First-principles data

1. NaAuSe in P6_3/mmc, hexagonal: PET-MAD-S 1.6 (machine-learned potential) bulk modulus 41 GPa
2. Mn5SeTe4 in I-4m2, tetragonal: r2SCAN meta-GGA (remark: not the ground state) bulk modulus 45 GPa